Computed values

Q: What does RPBE on rescaled rev-vdW-DF2 geometries give for Nb in place of one Si atom 3.0 Å below the Co/Si-terminated CoSi(100) surface (remark: the same calculation in rev-vdW-DF2 missed its lab check on pure metals)?
A: The seg. energy (ref. like site at depth 4.4 Å, negative favors this site) is -0.08 eV.

Q: What does HSE06 on r²SCAN+rVV10 geometries give for aluminum-doped tetragonal HfO<sub>2</sub> (space group P42/nmc) with Al on 6.25% of its cation sites and compensating vacancies on 1.56% of its O sites (ε<sub>xx</sub> = ε<sub>yy</sub> = 0% referred to the polar phase's (001) plane, this phase's own lowest-energy orientation, one SQS realization, Hf<sub>30</sub>Al<sub>2</sub>O<sub>63</sub>) (remark: the same calculation in r2SCAN+rVV10 missed its lab check; the tetragonal cell is distorted, and is tetragonal only on average)?
A: The relative energy with respect to the ferroelectric Pca2_1 film is 21.0 meV per formula unit.

Task: estimate the DFT-r2SCAN result for an O atom (bonded to 1 Ga and 2 Zn; to 2 Ga and 1 Zn without the defect; 2.40 Å from the defect) at an O vacancy (charge +2; the missing O was bonded to 1 In, 1 Ga and 2 Zn; nearest metals Zn at 2.2 Å, Zn at 2.4 Å, In at 2.4 Å, Ga at 3.0 Å and In at 3.6 Å) in amorphous InGaZnO4 (remark: such values missed their lab check; a learned potential made the glass; includes a lasting rearrangement of the glass).
Answer: ¹⁷O quadrupolar coupling constant C_Q 5.43 MHz and asymmetry parameter η of the electric field gradient tensor 0.68

Q: What does r²SCAN+rVV10//rev-vdW-DF2 give for the reaction H2* → 2 H* on Ir(111) precovered with 1.2 (EtCp) per nm² (1.61 nm² cell) (remark: the same calculation in rev-vdW-DF2 missed its lab check on clean surfaces' barriers; the saddle is mainly another motion than the bond's breaking)?
A: The reaction barrier measured from the adsorbed reactant is 0.06 eV, the E<sub>a</sub>,rev (from separately adsorbed products) is 0.90 eV and the transition-state level on the energy profile, with the gas-phase reactant as zero is -0.03 eV.

Task: estimate the DFT-r2SCAN result for B<sub>i</sub> in zincblende GeSi (space group F-43m, #216) (an ordered alloy, charge +1, C3v symmetry, local vibrational mode: the 3rd highest of 3 found about its light atoms, mostly of atoms other than the defect's B, 2-fold degenerate, in a phonon gap) (remark: its lab check passed, but had no case like this; the structure may be metastable in r2SCAN; further local modes may be missing).
Answer: harmonic vibrational frequency shift on substituting ¹⁰B for the defect's ¹¹B 0.6 cm⁻¹

Q: What does DFT-PBEsol give for K/Ta co-substituted Sr<sub>3</sub>Ti<sub>2</sub>O<sub>7</sub> (Ruddlesden-Popper phase, 2 K replacing Sr and 2 Ta replacing Ti in 2 f.u.) (lowest arrangement found, stress-free, space group C2, the ideal Ruddlesden-Popper cell's axes a ≤ b) (remark: not checked against measurements; the cell is polar, so this may be a frozen ferroelectric's response; includes local shifts around the defects)?
A: The ionic polarization P<sub>ion</sub> (nominal charges) is 12.0 μC cm⁻².

Task: estimate the r²SCAN+rVV10 result for Si2Cl6 adsorbed on hydroxylated bixbyite Y2O3(111), with 3.1 bridging OH per nm² (coverage 0.52 per nm², intact) (remark: partly dissociated, with a bond stretched by over 18%; at best metastable, as a reacted form is lower in r2SCAN+rVV10).
Answer: slab deformation energy 1.47 eV, ΔE<sub>def</sub> of the adsorbate 3.54 eV, interaction term of the adsorption energy, with adsorbate and surface in their deformed geometries -7.86 eV and non-local van der Waals contribution to the adsorption energy -0.65 eV

Q: What does DFT-HSE06 give for the Sb<sub>Si</sub>-V<sub>Si</sub> complex in c-Si (charge 0, spin 1/2, about Cs symmetry, nucleus: Si with 4 Si at 2.36 Å, 5.92 Å from the atom with the most spin) (remark: the ground state is unsure; the isotropic part lacks core polarization)?
A: The ²⁹Si isotropic hf coupling (A<sub>xx</sub> + A<sub>yy</sub> + A<sub>zz</sub>)/3 is -11.4 MHz and the silicon-29 dipolar hyperfine coupling constant (A∥ − A<sub>iso</sub>)/2 is -2.04 MHz.

Task: estimate the unimolecular rate theory on CCSD(T)//PBE0-D3(BJ) result for gaseous CH3CH(CH3)NCHCHNH (partial pressure 10 Pa in 100 Pa of N<sub>2</sub>) (remark: the same calculation in ωB97M-V missed its lab check on main-group rates; faster routes may be missing).
Answer: log10 of the upper-bound overall first-order rate of one-step unimolecular decomposition in s⁻¹ at 100 °C -23.3, log10 of the upper-bound overall first-order rate of one-step unimolecular decomposition in s⁻¹ at 200 °C -14.2, log10 of the upper-bound overall first-order rate of one-step unimolecular decomposition in s⁻¹ at 300 °C -8.3, log10 of the upper-bound overall first-order rate of one-step unimolecular decomposition in s⁻¹ at 400 °C -4.1 and temperature at which the upper bound on the total single-step unimolecular decomposition rate constant reaches 0.01 s⁻¹ 465 °C

Q: What does harmonic free energies on r²SCAN+rVV10//rev-vdW-DF2 give for PF<sub>3</sub> adlayer on the Ru/Si-terminated RuSi(110) surface (CsCl structure) (slab area 0.97 × 10⁻¹⁴ cm² per cell) (remark: not checked against measurements; rough, and ignores reactions)?
A: The thermodynamic equilibrium coverage (T = 200 °C, p = 10 Pa PF<sub>3</sub>) is 4.1 per nm², the thermodynamic equilibrium coverage (T = 300 °C, p = 10 Pa PF<sub>3</sub>) is 4.1 per nm² and the thermodynamic equilibrium coverage (T = 400 °C, p = 10 Pa PF<sub>3</sub>) is 3.1 per nm².

Q: What does PBE0-D3(BJ)//ωB97X-D3(BJ) give for the protonolysis reaction NbF<sub>5</sub>(g) + H<sub>2</sub>O<sub>2</sub>(g) → Nb(OOH)F<sub>4</sub>(g) + HF(g) (remark: the same calculation in ωB97M-V missed its lab check on activation energies)?
A: The activation enthalpy ΔH‡ at 298 K for the singlet pathway from isolated reactants is 19.2 kJ mol⁻¹.

Task: estimate the PBEsol ΔSCF on r²SCAN+rVV10 geometries result for a Hf atom (bonded to 12 C) of gaseous bis(cyclopentadienyl)dimethylhafnium (HfCp2Me2) (isolated gas-phase molecule) (remark: its lab check passed, but lacked some of these elements; its calibration, in a metal, may not carry over; less sure for a transition metal in a compound).
Answer: Hf 4f7/2 BE (vs. E<sub>vac</sub>, one-point calibration to experiment) 20.79 eV

Q: What does TASK on r²SCAN geometries give for the 3C polytype of SiC (F-43m) with antimony substituting for 3.12% of the carbon at a dopant density of 1.5×10²¹ cm⁻³ (neutral dopants on a regular lattice, r2SCAN cell of the dopant-free crystal, SOC off) (remark: not checked against measurements)?
A: The n/N<sub>D</sub> is 1.

Task: estimate the RPBE result for P substituting for Al at the Σ3 (112)[1-10] symmetric tilt grain boundary in CsCl-type RhAl (one solute atom per 0.87 nm²) (remark: not checked against measurements).
Answer: Rice-Wang ΔW<sub>sep</sub> per solute, most favorable free-surface site on either side of the fracture (< 0 embrittling) -1.56 eV

Q: What does HSE06-D3//r²SCAN+rVV10 give for the N<sub>2</sub>H<sub>4</sub> adsorption complex on OH-covered amorphous SiO<sub>2</sub>, with 4.1 OH groups/nm² (molecular adsorbate, areal density 0.69 nm⁻²) (remark: the same calculation in r2SCAN+rVV10 missed its lab check; one small patch, and a learned potential made the glass; the surface is metastable, as it has a lower form)?
A: The ΔE<sub>ads</sub> (negative means binding) is -1.10 eV.

Task: estimate the r²SCAN + Landauer transport result for an C interstitial at the Σ3 (112)[1-10] symmetric tilt grain boundary of CsCl-type RuAl (segregant areal density 1.15 nm^-2) (remark: this method missed its lab check on pure metals' clean boundaries).
Answer: solute-induced increase in specific grain boundary resistance 0.065 fΩ m², area-specific resistance 0.720 fΩ m², mean electron reflection probability 49.5 % and area-normalized Landauer conductance 0.6881 ×10¹⁵ S/m²

Task: estimate the PBEsol on r²SCAN+rVV10 geometries result for a P42/nmc-phase HfO<sub>2</sub>(100) slab between two Si-terminated CoSi<sub>2</sub>(001) contacts held at the same potential (8 cation planes thick, clamped to the polar phase's lattice, pseudocubic indices, fourfold axis in the plane along the polar phase's long axis, fluorite-type CoSi2 strained to fit the film, abrupt single-domain model) (remark: not checked against measurements; the electrode is strained by up to 5.6%; the film's middle turned polar).
Answer: magnitude of E<sub>⊥</sub> in the film 0.0 MV/cm

Task: estimate the DFT-r2SCAN result for the C<sub>O</sub>-Si<sub>Zr</sub> complex in monoclinic O<sub>2</sub>Zr (space group P2<sub>1</sub>/c, #14) (charge -2, on the O site with 4 Zr at 2.15 to 2.27 Å, atom: Si with 3 O at 1.67 to 1.71 Å and 1 C at 1.81 Å, part of the defect).
Answer: ground-state q<sub>Bader</sub>(Si) 2.99 e

Task: estimate the HSE06-D3(BJ)//r²SCAN+rVV10 result for the reaction N-H* + BCl3 → N-BCl2* + HCl on amorphous Si3N4 with 4.3 NH2 and 4.3 NH per nm² (1.16 nm² cell) (remark: not checked against measurements; its edge-sharing tetrahedra may be unusually reactive; one patch of a glass that a learned potential made; the slab has a lower form).
Answer: reaction energy between isolated reactants and isolated products -0.67 eV

Task: estimate the DFT-HSE06 result for a threefold-coordinated Si atom (two Si neighbors, one Ge neighbor, one dangling bond) near the interface of nitrided SiO<sub>2</sub> on Si<sub>0.75</sub>Ge<sub>0.25</sub>(110) strained to the in-plane lattice constant of Si (depth in Si<sub>0.75</sub>Ge<sub>0.25</sub> = 1.0 Å, relative to interface 2) (remark: one site in one model).
Answer: net spin polarization N↑ − N↓ in charge state +1 0.00 μB, shortest interatomic distance from the Si atom to a bonded neighbor, Si, charge state +1 2.31 angstrom and IAO atomic charge of Si for the defect in charge state +1 0.14 e

Q: What does LAK on r²SCAN geometries give for an O atom (neighbours In at 2.10 Å (which has 4 O), In at 2.24 Å (6 O), In at 2.44 Å (6 O), In at 2.46 Å (6 O); 3.37 Å from the defect) at an O vacancy (charge +1; the missing O was bonded to 4 In; nearest metals In at 2.1 Å, In at 2.2 Å, In at 2.6 Å, In at 2.6 Å and In at 3.7 Å) in amorphous In-Ga-Zn-O (In:Ga:Zn = 3:1:1) (remark: a learned potential made the glass; the structure isn't a minimum in HSE06; it may ionize in a larger cell; this form is never the stable one in HSE06)?
A: The s-orbital spin population in the atom's PAW sphere is 0.004 electrons and the p-orbital spin population in the atom's PAW sphere is 0.053 electrons.

Task: estimate the ωB97M(2)//PBE0-D3(BJ) result for the gas-phase reaction Ti(NMe2)(OiPr)3 → Ti(OiPr)3 + NMe2 (remark: not checked against measurements).
Answer: bond dissociation enthalpy at 298 K 307.0 kJ mol⁻¹

Q: What does transition-state theory with Eckart tunneling on ωB97M-V//ωB97X-D3(BJ) give for Hf(CH<sub>3</sub>O)<sub>4</sub> + AlH<sub>3</sub> → HfH(CH<sub>3</sub>O)<sub>3</sub> + AlH<sub>2</sub>(CH<sub>3</sub>O) (gas-phase ligand exchange) (remark: not checked against measurements; in ωB97M-V at 300 °C it's limited by the products' separation, so only an upper bound; overstated, as the saddle lies below the reactants; the pair may be trapped as a complex)?
A: The log10 k<sub>HPL</sub> at 100 °C (k in cm³/molecule/s) is -10.7, the log10 k<sub>HPL</sub> at 200 °C (k in cm³/molecule/s) is -10.0, the log10 k<sub>HPL</sub> at 300 °C (k in cm³/molecule/s) is -9.6 and the log10 k<sub>HPL</sub> at 400 °C (k in cm³/molecule/s) is -9.4.

Q: What does r²SCAN-D4//PBE0-D3(BJ) give for the gas-phase reaction W(C2H4)(CO)5 → W(C2H4)(CO)4 + CO (remark: this method missed its lab check)?
A: The bond dissociation enthalpy at 298 K is 167.1 kJ mol⁻¹.

Task: estimate the RPBE result for Ni (space group Fm-3m) (in shear on (111) along [11-2], other stresses relaxed) (remark: the same calculation in PBEsol missed its lab check).
Answer: ideal shear strength τ<sub>max</sub> (first peak of true stress vs. strain) 4.95 GPa

Q: What does r²SCAN+rVV10 give for monoclinic (P21/c) HfO<sub>2</sub> with Si on 6.25% of the cation sites, the dopants successively filling adjacent cation planes perpendicular to the polar phase's b axis (no applied stress or strain, modeled with a Hf<sub>30</sub>Si<sub>2</sub>O<sub>64</sub> cell)?
A: The β angle is 99.2 ° and the cell volume normalised by the number of cation sites is 34.04 Å^3.

Q: What does scalar-relativistic r²SCAN give for the isolated neutral H–Al diatomic system (lowest-lying state found, unrestricted orbitals)?
A: The ⟨S**2⟩ at r = 0.05 Å is 2.01, the ⟨S**2⟩ at r = 0.07 Å is 2.01, the ⟨S**2⟩ at r = 0.1 Å is 2.01, the ⟨S**2⟩ at r = 0.125 Å is 2.01, the ⟨S**2⟩ at r = 0.15 Å is 2.01 and the ⟨S**2⟩ at r = 0.2 Å is 2.01.

Task: estimate the r²SCAN+rVV10 result for the etch step *WOCl2 + *Cl → WOCl3(g) (the W is an adatom, and takes Cl from the terrace) on W(110) with a terrace Cl coverage of 0.9 nm⁻² (periodic surface cell, 1.13 nm² in area).
Answer: QTAIM charge of the reacting Cl atom in the transition state -0.62 e

Q: What does r²SCAN+rVV10//rev-vdW-DF2 give for the reaction of Co(acac)2* with O* to form Co(CH<sub>3</sub>C(O)CHC(CH<sub>2</sub>)O)(acac)* and OH* on the Co(0001) surface (acac: acetylacetonate) (remark: the same calculation in rev-vdW-DF2 missed its lab check; its magnetic state may differ from rev-vdW-DF2's; the barrier may be too low, as DFT didn't follow the whole path)?
A: The activation barrier from reactants adsorbed at infinite separation is 0.60 eV.

Q: What does r²SCAN with spin–orbit coupling + Boltzmann transport with a constant mean free path give for In<sub>3</sub>Pd<sub>2</sub> (space group P-3m1, #164) (r2SCAN lattice parameters and atomic positions) (remark: the same calculation in r2SCAN missed its lab check)?
A: The weak-field ordinary Hall coefficient at 295 K with the magnetic field along the a axis is 2.27 ×10⁻¹⁰ m³/C, the ordinary Hall resistivity per unit field ρ<sub>H</sub>/B at 295 K for weak B along c (negative for electron-like conduction) is 2.83 ×10⁻¹⁰ m³/C and the ordinary Hall coefficient R<sub>0</sub> in the weak-field limit at 295 K, averaged over directions (negative for electron-like carriers) is 2.46 ×10⁻¹⁰ m³/C.

Q: What does ωB97M-V//ωB97X-D3(BJ) give for the product complex of the gas-phase protolysis Ir(acac)3 + HCl → Ir(acac)2Cl + Hacac (singlet; Hacac: acetylacetone (enol), acac: acetylacetonate) (remark: not checked against measurements)?
A: The enthalpy minus the summed enthalpies of the isolated reactants, all at 298 K is -32.1 kJ mol⁻¹.

Task: estimate the ωB97M-V//ωB97X-D3(BJ) result for the gas-phase reaction MoCl<sub>5</sub>(NCO)⁻ → MoCl<sub>4</sub>(NCO)⁻ + Cl (remark: not checked against measurements; far from the other functionals).
Answer: E<sub>diss</sub> at 0 K 1.75 eV